Computed values

With r2SCAN, we obtain for monoclinic Mg2S3Zn (space group Cc) a V/N of 22 Å3/atom.
Calculations on the (10-10) facet of w-AsB (slab: large) with the study of adsorption in HSE06+D4 (starting from r²SCAN's structures) yield a ΔE_ads(CO) at the HSE06-D4 level of -1.39 eV.
With r²SCAN+rVV10, we obtain for orthorhombic B3Ba3BrO9Sn2 (space group C2221) a V/N of 16 Å3/atom.
Calculations on a neutral Cu vacancy defect (VCu) in tetragonal Au3CuTi4 (space group P4/nmm) with r2SCAN yield a vacancy-induced change in total magnetic moment of 0.00 Bohr magnetons.
With r2SCAN, we obtain for tetragonal O4ThTi (space group I41/amd) a net magnetization of 0.0 μB/atom.
With r2SCAN, we obtain for tetragonal Ba2In2O3Y (space group P4/nmm) a V/N of 23 Å3/atom.
With HSE06, we obtain for CrSi2-type Ge2Ta a calculated Eg of 0.0 eV. As measured, it has a band gap of 0 eV (C40, a metal, no gap).
Calculations on TlScSiSeS3 (space group P21) with r2SCAN yield a V/N of 24 Å3/atom.